DFT results

[r2SCAN+U] gallium vanadium fluoride (GaVF6) (R-3): volume = 12.0 Å³ per atom
[G₀W₀@r2SCAN] β-FeSi2, start: r²SCAN: lowest direct Eg^QP (G0W0 from r2SCAN) = 1.20 eV, difference between the direct and fundamental band gaps (G0W0 from r2SCAN) = 0.01 eV [experiment: smallest direct gap 0.85 eV (beta, optical)]
[r²SCAN] Ti5Be3 (P4/mmm): rigidity modulus = 76 GPa, Young's modulus of elasticity = 190 GPa
[r2SCAN+rVV10] neodymium scandium bromide (NdScBr3) (C2/m): heat of formation = -1.69 eV atom⁻¹